DFT results

At the DFT (LDA) level, Hf2PtCu (P4/mmm) shows a calculated band gap of 0.00 eV.